We ran r2SCAN+rVV10 on a Pb_Sb center in Bi2Sb2S3 (space group R-3m) (1/8 substitution) and found that its substitutional energy is 0.6 eV.

When an Al_Ge center (site 2 of 2) in Ge2ZrTiO6 (space group R3m) (1/6 substitution) is calculated with WC (remark: doubtful: it includes the strain energy of another functional's geometry), the substitutional energy is -0.8 eV.

When a Nb_Sc center (next to 4 Ga, 3 Pd and 1 Rh) in Ga2PdRhSc4 (space group R-3m) (1/16 substitution) is calculated with r2SCAN+SOC (remark: doubtful: it includes the strain energy of another functional's geometry), the substitutional energy is 1.3 eV.

When Ta substituting for Zr in Zr2Pd9Ga (space group P4/mmm) (1 in 4) is calculated with vdW-DF2, the substitutional energy is 1.5 eV.

When a Hf_Sc center in Sc2PBi (space group R-3m) (1/14 substitution) is calculated with r2SCAN+SOC, the substitutional energy is 0.9 eV.

We ran r²SCAN on a Cd_In center (12-fold site) in In3Cu2Ag7 (space group Pm) (1/9 substitution) and found that its substitutional energy is 0.0 eV.

When a Mo_W center in Ti2WHfO8 (space group P-4m2) (1/4 substitution) is calculated with PET-MAD-S 1.6 (machine-learned potential), the substitutional energy is -0.3 eV.

We ran r²SCAN on a Ga_Al center in AlZr3C2 MAX phase (1/6 substitution) and found that its substitutional energy is -0.3 eV.

We ran r²SCAN on P substituting for Te (next to 2 Cd and 2 Zn) in CdZn2SeTe2 (space group Cm) (1 in 12) and found that its substitutional energy is 1.3 eV.

When a Ge_Al center (site 1 of 2) in Al3Pd4Ti (space group R-3m) (1/12 substitution) is calculated with r²SCAN, the substitutional energy is 1.7 eV.

We ran SevenNet-0 (machine-learned potential) on P substituting for Se (site 1 of 2) in Nb2MoSe2Te4 (space group P3m1) (1 in 8) (remark: doubtful: it includes the strain energy of another functional's geometry) and found that its substitutional energy is 0.8 eV.

We ran PBEsol on a Cd_V center in V2CaO6 (space group C2/m) (1/6 substitution) and found that its substitutional energy is 11.2 eV.